{"compound": "Li5BS4", "space_group": "Pmmn", "method": "r²SCAN", "conduction-band density-of-states effective mass [m_0]": 0.99, "300 K effective density of conduction-band states NC [per cm³]": 2.5e+19, "gap to the next-higher conduction band [eV]": 0.33, "hole eff. mass [m_0]": 1.5, "valence-band density-of-states effective mass [m_0]": 2.7, "effective DOS Nv (T = 300 K) [per cm³]": 1.1e+20}
{"compound": "Mg2TlIn", "space_group": "R-3m", "method": "r²SCAN", "number of electrons in occupied 6s states per Tl atom": 1.6, "EF-referenced center of mass of the occupied Tl 6s partial DOS [eV]": -6.40, "number of electrons in occupied 6p states per Tl atom": 2.6, "EF-referenced center of mass of the occupied Tl 6p partial DOS [eV]": -2.68, "number of electrons in occupied 5s states per In atom": 1.5, "EF-referenced center of mass of the occupied In 5s partial DOS [eV]": -5.14}
{"compound": "RbInCl2F2", "space_group": "P4/mmm", "method": "r2SCAN+rVV10", "electric field gradient Vzz at F [×10²¹ V/m²]": 13.5, "F quadrupolar asymmetry parameter ηQ": 0.05}
{"compound": "AuSn2", "space_group": "R-3m", "method": "r²SCAN", "density of states at the Fermi energy [per eV per atom]": 0.42}
{"compound": "IrZn3", "space_group": "I4/mmm", "method": "r²SCAN", "bare Drude plasma energy [eV]": 5.43, "lowest plasmon energy [eV]": 15.94, "percentage of solar radiation absorbed by an opaque slab [%]": 46, "VLT (10 nm film) [%]": 34, "width of the energy range where the principal components of Re ε differ in sign [eV]": 0.00, "⟨ε2^inter⟩ (800–2500 nm)": 21}
{"compound": "orthorhombic V6FeRu5", "space_group": "#71", "method": "r²SCAN", "nearest-neighbour bond length d(V–Fe) [Å]": 2.53, "nearest-neighbour bond length d(V–Ru) [Å]": 2.56}
{"compound": "tetragonal CrTiSbO6", "space_group": "#102", "method": "HSE", "theoretical Eg^dir [eV]": 3.36, "theoretical band gap in the presence of spin-orbit coupling [eV]": 3.36}
{"compound": "monoclinic Ti2CoSi2", "space_group": "#12", "method": "r²SCAN", "net magnetization [μ_B/atom]": 0.0}
{"compound": "hexagonal CaIr3Si2", "space_group": "#191", "method": "r²SCAN", "reflectance dip wavelength [nm]": 560, "reflectance at the local minimum of the reflection spectrum [%]": 57}
{"compound": "cubic potassium metaantimonate (KSbO3)", "space_group": "#227", "method": "r²SCAN", "energy above hull (E_hull) [meV/atom]": 20, "E_coh [eV atom⁻¹]": 4.15, "crystallographic density Dx [g/cm3]": 4.81, "E_form (SOC) [eV atom⁻¹]": -1.758}
{"compound": "CaPd3Sn2", "space_group": "Pnma", "method": "r²SCAN", "number of electrons in occupied 4d states per Pd atom": 9.4, "EF-referenced center of mass of the occupied Pd 4d partial DOS [eV]": -3.14, "number of electrons in occupied 5s states per Sn atom": 1.5, "EF-referenced center of mass of the occupied Sn 5s partial DOS [eV]": -7.75, "number of electrons in occupied 5p states per Sn atom": 2.8, "EF-referenced center of mass of the occupied Sn 5p partial DOS [eV]": -3.25}
{"compound": "rhombohedral Tl3Ce3ZrSe8", "space_group": "#166", "method": "r2SCAN+rVV10", "modulus of the Ce atomic spin moment with SO coupling [μ_B]": 1.00, "net spin magnetisation including spin-orbit coupling [μB per formula unit]": 2.97}